Simulation summary

Ba4YFe3O12 (#2)
functional: r2SCAN+U
elastic stiffness C24: 5.7 GPa
elastic stiffness C25: 2.6 GPa
elastic stiffness C26: 0.9 GPa
elastic stiffness C34: -6.0 GPa
elastic stiffness C35: -1.5 GPa
elastic stiffness C36: 0.2 GPa

Zr2RhGe (#26)
functional: r²SCAN
ρλ along the worst axis: 31.6 ×10⁻¹⁶ Ω m²

C11H17FN8O3 (#2)
functional: r2SCAN+rVV10
formation energy relative to the convex hull: 149 meV per atom
E_coh: 4.66 eV atom⁻¹
density: 1.58 g/cc

K2PbTe3O12 (#166)
functional: r²SCAN
EFG Vzz (Te): -18.3 ×10²¹ V/m²
Te-site field-gradient asymmetry parameter: 0.28